Computed values

Calculations on an Al substitutional on Pt (site 1 of 2) in RuRh7Pt4 in P-3m1 (Al doping level: 25%) with r2SCAN meta-GGA yield a density of states within about 0.4 eV of the Fermi energy of 1.178 states/eV per atom.
With DFT (PBEsol), we obtain for Hf3CuC in Cmcm a V/N of 16.0 Å³/atom.
Calculations on At2Br in C2 with TASK yield an electron effective mass of 0.94 m_0.
Calculations on a Sr2PdZn(11-20) slab in R3m (8.8 Å thick layer) with DFT (PBEsol) yield a surface energy per unit area of 0.66 J m-2.
Calculations on an Al substitutional on Ge in PdGeSe3 in C2/m (1/6 substitution) with PET-OMat-S (machine-learned potential) (remark: doubtful: it includes the strain energy of another functional's geometry) yield an energy of substitution of -0.88 eV.
Calculations on a Ga substitutional on Al in K2H2AlOF5 in Cmcm (1/4 substitution) with HSE06 hybrid DFT yield a cell length a of 9.689 angstrom, a lattice parameter b of 8.042 angstrom, a cell parameter along the c axis of 7.578 angstrom, a mean distance between the dopant and its 6 nearest neighbours of 1.901 angstrom and a per-atom volume change ΔV/V_0 of 1.429 %.
Calculations on an As substitutional on Si (5-fold site) in Ba2Au4AgSi3 in C222 (1/9 substitution) with DFT (PBEsol) yield a density of states within about 0.4 eV of the Fermi energy of 0.377 states/eV per atom.
Calculations on Ti3FeIr2 in P4/mmm with PET-OMat-S (machine-learned potential) yield a ΔH_f of -0.71 eV/atom.